Computed values

formula, symmetry, theory, electronic part of the relative permittivity at the r²SCAN level
Sr2HfGeO6, P4/mbm, r2SCAN meta-GGA, 4.12
chalcopyrite silver thioaluminate, I-42d, r2SCAN meta-GGA, 5.25
Al3AsP2, Cmc21, r2SCAN meta-GGA, 7.68
2H-tungsten sulfide selenide, -, r2SCAN meta-GGA, 10.54
NaCu3S2, C2/m, r2SCAN meta-GGA, 8.05
CsAs4O6Cl, P6/mmm, r2SCAN meta-GGA, 3.48
Rb3VSe4, Pnma, r2SCAN meta-GGA, 4.30
Ba2LaBiO6, R-3, r2SCAN meta-GGA, 4.44
ilmenite-type cadmium metatitanate, -, r2SCAN meta-GGA, 5.18
CdScInS4, Imma, r2SCAN meta-GGA, 6.48
In2Se2S, R3m, r2SCAN meta-GGA, 7.27
HgZr2O4F2, C2/m, r2SCAN meta-GGA, 4.34